Task: estimate the DFT-HSE06 result for the (110) facet of Y₂VO₄(PO₄) (I4̄m2, #119) (outermost layer 2 O, subsurface YP, from the bulk band edges).
Answer: E_vac − E_CBM 4.04 eV

Task: estimate the DFT-r2SCAN result for the (101) surface of CrTaF6 (I4/mmm) (ending in Cr over 2 F, from the bulk band edges).
Answer: E_vac − E_CBM 3.63 eV

Task: estimate the DFT-r2SCAN result for MnFeCo₂(100) surface (P4/mmm, #123) (outermost layer 2 Co, subsurface MnFe).
Answer: workfunction 3.94 eV

Q: What does r2SCAN with HSE06 band edges give for Cl at the O position in sodium ditellurite (C2/c, #15) (8f site at (0.15, 0.5, 0.25), most favorable growth conditions for the defect)?
A: The E_form at the VBM (q = +1) is -0.33 eV and the E_form at the VBM (q = -1) is 5.56 eV.